Computed values

At the HSE06 level, Ga2(CO3)3 [R-3c] shows an energy of formation of -1.50 eV/atom.
At the r2SCAN+rVV10 level, K$_9$Ga$_{25}$As$_{20}$ [P-43m] shows an energy of formation of -0.43 eV/atom.